{"compound": "Ag in place of one Ni atom 3.3 Å below the Ni/Si-terminated NiSi(010) surface", "system": "axes b < a < c", "method": "BEEF-vdW on rescaled rev-vdW-DF2 geometries", "remark": "the same calculation in rev-vdW-DF2 missed its lab check on pure metals", "substitution energy ΔE_sub (Ag source: solid Ag, Ni sink: bulk ferromagnetic Ni) [eV]": 2.47, "E_segr from a like site at 5.0 Å depth to this site (negative if exothermic) [eV]": -0.04}
{"compound": "amorphous In-Zn-O with In:Zn = 2:1", "system": "O atom (bonded to 4 In; 2.67 Å from the defect) at an O vacancy holding one H (charge -1; as H on metal; the missing O was bonded to 3 In and 1 Zn; nearest metals In at 1.9 Å, In at 2.1 Å, In at 2.6 Å, Zn at 2.7 Å and In at 2.9 Å)", "method": "r²SCAN", "remark": "not checked against measurements; a learned potential made the glass; it may ionize in a larger cell; metals trap two of the electrons, and in HSE06 such forms are almost never as stable as charge +1; without the cell's charged background, about 0.2 eV higher per unit of positive charge; with the core hole its sign may differ", "initial-state O 1s core-level shift (CLS) from the mean O binding energy in the defect-free film [eV]": 0.15, "initial-state O 1s core-level shift (CLS) from the same atom's binding energy in the pristine structure [eV]": 0.31}
{"compound": "monoclinic HfO2(001) on amorphous SiO2", "system": "Hf atom (bonded to 6 O at 2.00 to 2.14 Å; 2.3 Å from the defect's centre; 4.2 Å into the monoclinic HfO2 from the interface) at an O vacancy (charge +2; 2.5 Å into the monoclinic HfO2 from the interface) in a stack", "method": "PBEsol ΔSCF on HSE06 geometries", "remark": "atoms' shifts narrowly missed their lab check; one small model of the interface; the frozen core made Hf's shifts 21% too large in test molecules", "Hf 4f core-electron binding energy (CEBE) minus its mean inside the monoclinic HfO₂ without the defect [eV]": 0.24, "initial-state part of the Hf 4f XPS chemical shift, measured from the mean line position within the monoclinic HfO₂ with the defect absent [eV]": 0.17, "final-state (screening) contribution to the Hf 4f binding-energy shift with respect to the mean peak position inside the monoclinic HfO₂ without the defect [eV]": 0.07}
{"compound": "initial complex formed between ScBr₃ and CH₃CH₂OH in the gas phase before protolytic cleavage to Sc(CH₃CH₂O)Br₂ and HBr", "system": "calculated as a singlet", "method": "PBE0-D3(BJ)//ωB97X-D3(BJ)", "remark": "not checked against measurements", "enthalpy at 298 K with respect to the infinitely separated reactants [kJ mol⁻¹]": -144.3}
{"compound": "orthorhombic Sb2Se3", "space_group": "Pnma", "system": "interstitial As", "method": "DD-RSH-CAM", "remark": "a lower state may be missing; a charge may not be stable; this method missed its lab check", "(-1/-3) transition level above the valence band [eV]": 1.27, "(-1/-3) transition level below the conduction band [eV]": 0.11}
{"compound": "fluorinated wurtzite ZnO(10-10) with 11.9 F/nm²", "system": "ligand transfer F* + ZrCl4 → Cl* + ZrFCl3, which hands Cl to a top Zn atom (originally bonded to 4 F and 1 O), 1.34 nm² supercell", "method": "transition-state theory on ωB97M-V//r2SCAN+rVV10", "remark": "r2SCAN+rVV10 missed its lab check on barriers; a higher saddle may lie on the way; other bonds change too; the products lie above the transition state; the surface is metastable, as it has a lower form", "log10 of the surface reaction rate constant in s⁻¹ at 150 °C, from the adsorbed state": 8.8, "log10 of the surface reaction rate constant in s⁻¹ at 250 °C, from the adsorbed state": 9.7, "log10 of the surface reaction rate constant in s⁻¹ at 350 °C, from the adsorbed state": 10.3}
{"compound": "reaction Ir(cod)(Cp)* → Ir(cod)* + (Cp)* on Ir(211) precovered with 7.7 O per nm²", "system": "1.82 nm² cell, cod: 1,5-cyclooctadiene", "method": "rev-vdW-DF2", "remark": "DFT didn't follow the whole path", "transition-state Ir–C bond length for the bond being broken [Å]": 2.71, "magnitude of the imaginary frequency at the transition state in the rigid-slab approximation [cm⁻¹]": 127, "net QTAIM charge on the adsorbate in the transition state [e]": 0.78, "E_ZPE(TS) − E_ZPE(IS) [eV]": -0.01}
{"compound": "GaAs", "space_group": "F-43m, cubic", "system": "ordered alloy with Cd substituting for 1 of 8 Ga atoms, neutral Ga₇CdAs₈ supercell, space group F-43m, (111)[11-2] shear, all other stress components relaxed", "method": "r²SCAN", "remark": "on a k-mesh that may miss the band edges", "calculated HOMO–LUMO gap under 17.5% shear strain (zero if the impurity introduces free carriers) [eV]": 0.00, "calculated HOMO–LUMO gap under 21% shear strain (zero if the impurity introduces free carriers) [eV]": 0.00, "calculated HOMO–LUMO gap under 24.5% shear strain (zero if the impurity introduces free carriers) [eV]": 0.00, "calculated HOMO–LUMO gap under 28% shear strain (zero if the impurity introduces free carriers) [eV]": 0.00, "calculated HOMO–LUMO gap under 31.5% shear strain (zero if the impurity introduces free carriers) [eV]": 0.00, "calculated HOMO–LUMO gap under 35% shear strain (zero if the impurity introduces free carriers) [eV]": 0.00}
{"compound": "amorphous phase of In-Ga-Zn-O with 5:1:6 cation stoichiometry", "system": "O atom (bonded to 2 In and 2 Zn; 3.47 Å from the defect) at an O vacancy holding two H (charge 0; as one H on metal and a hydroxyl; the missing O was bonded to 2 In and 1 Ga; nearest metals Ga at 1.9 Å, In at 2.3 Å, In at 2.5 Å, Zn at 3.2 Å and Zn at 3.8 Å)", "method": "r²SCAN", "remark": "such values missed their lab check; a learned potential made the glass; it may ionize in a larger cell", "C_Q(¹⁷O) [MHz]": 1.49, "electric-field-gradient (EFG) asymmetry η": 0.84}
{"compound": "adsorbed gold cluster of 6 atoms on clean InP(110)", "system": "adsorption only, no surface reaction", "method": "HSE06+D3(BJ)//r2SCAN+rVV10", "remark": "the same calculation in r2SCAN+rVV10 missed its lab check; rests on an intact structure that is metastable against reacting with the surface; the flat form isn't level", "ΔE(upright or heaped − flat-lying) [eV]": 0.26}
{"compound": "the reactant complex of the gas-phase abstraction RhH(CO)4 + F → Rh(CO)4 + HF", "system": "doublet", "method": "PW6B95-D3(BJ)//ωB97X-D3(BJ)", "remark": "not checked against measurements", "enthalpy at 298 K with respect to the infinitely separated reactants [kJ mol⁻¹]": -167.3}
{"compound": "4H-SiC", "system": "complex of boron incorporated on the silicon sublattice and beryllium incorporated on the silicon sublattice (BSi–BeSi), 4H polytype, charge 0, spin 1/2, on the hexagonal site of Si and the hexagonal site of Si, about C1 symmetry, nucleus: C with 1 Be at 1.81 Å and 3 Si at 1.86 Å, 3.07 Å from the atom with the most spin", "method": "PBEsol on HSE06 geometries", "remark": "the cell is far too small for this state", "isotropic ¹³C hyperfine coupling constant [MHz]": 3.32, "dipolar part of the ¹³C hyperfine interaction, (A∥ − A_iso)/2 [MHz]": 4.22, "integrated spin magnetization in the atom's Voronoi volume [electrons]": 0.040}
{"compound": "adsorbed C₂H₅ on Ru(0001) with preadsorbed I at 4.9 atoms/nm²", "system": "supercell area of 1.02 nm²", "method": "RPBE//rev-vdW-DF2", "remark": "the same calculation in rev-vdW-DF2 missed its lab check on clean surfaces", "E_form using CH₄ gas and H₂ gas as references [eV]": 2.50, "change in E_ads with respect to the pristine surface (positive = less strongly bound) [eV]": 0.86}
{"compound": "oxidation of Si(GeH₃)₃-GeH₃ (cluster model of SiGe) at the Si-Ge bond by CH₃CO₃H in the presence of HF in water", "system": "one-step oxidation by 1 molar preassociated etchant with 3 added explicit waters", "method": "LC-ωPBE-D3(BJ)/SMD//B3LYP-D4", "remark": "this method missed its lab check; ωB97M-V's barriers for Ge and SiGe are far above those from measured etch rates", "Gibbs energy of activation at 25 °C taken as the largest increase from the reactants or any preceding minimum [kJ mol⁻¹]": 143.0, "log10 of the pseudo-first-order Eyring rate constant per bond in s⁻¹ at 25 °C and 1 mol/L preassociated etchant": -12.3}
{"compound": "Si-Si bond oxidation by H₂O₂ with F⁻ ions in aqueous solution, Si(SiH₃)₂F-SiH₃ cluster model of silicon", "system": "stepwise oxidation mechanism, with 3 additional explicit waters, etchant as a preformed complex at 1 M", "method": "ωB97M-V/C-PCM//B3LYP-D4", "remark": "this method missed its lab check", "Gibbs energy of activation at 25 °C taken as the largest increase from the reactants or any preceding minimum [kJ mol⁻¹]": 49.0, "log10 of the pseudo-first-order Eyring rate constant per bond in s⁻¹ at 25 °C and 1 mol/L preassociated etchant": 4.2}
{"compound": "intermediate 2 of the H₃O⁺-assisted Si-N bond cleavage of SiF₃-NHCH₃, a cluster model of SiCN, by HF in water", "system": "3 further explicit waters, etchant at 1 mol/L, its parts already together, associative path; at this point: adduct", "method": "ωB97M-V/SMD//B3LYP-D4", "Wiberg bond order between the central Si and the leaving N": 0.45, "IAO partial charge of the central Si [e]": 1.98, "leaving-nitrogen IAO charge [e]": -0.62, "Wiberg bond index of the newly formed Si–O bond": 0.39}